First-principles data

Compound; Space group; Method; ΔE_f [eV/atom]
W5Re2C7; #38; DFT-r2SCAN; -0.11